- vacuum-separated Hf$_{0.5}$Zr$_{0.5}$O$_2$ (100) slab containing 6 cation planes and constructed from the antipolar orthorhombic structure (space group Pbca), 10.0 × 5.2 × 5.1 Å cell setting, Hf/Zr ordered in alternate layers, substitutional NH on 1 O site(s) per 27 Å² of each surface: LDA on r2SCAN+rVV10 geometries (remark: not checked against measurements) surface energy γ (mean of both faces, relative to the crystal and free NH3 and H2O at 0 K) 2.89 J m⁻², relative energy (references: monoclinic P21/c bulk, free NH$_3$ and free H$_2$O, 0 K) 823.3 meV per cation, energy of the parent bulk crystal relative to the bulk monoclinic (P21/c) phase 26.8 meV per cation, substitution energy relative to the clean slab, per O replaced by NH, with NH$_3$ as reactant and H$_2$O as by-product (negative if exothermic) 1.383 eV
- zinc blende indium phosphide, O–vacancy complex ($\mathrm{O_{P}}$–$\mathrm{V_{In}}$), lowest-energy configuration for each charge state: DFT-HSE06 minimum principal component of the elastic dipole tensor, charge state -2, Fermi level at the valence band maximum (positive for expansion) -16.4 eV, median eigenvalue of P$_{ij}$ for q = -2 and E$_F$ = E$_v$ (positive = lattice expansion) -16.4 eV, P$_{max}$(q = -2, E$_F$ = E$_{VBM}$), largest eigenvalue of the elastic dipole tensor (positive = expansion) -9.2 eV